DFT results

## Mn2FeP in I-4
DFT (r2SCAN) results
magnetic moment per atom: 0.49 Bohr magnetons per atom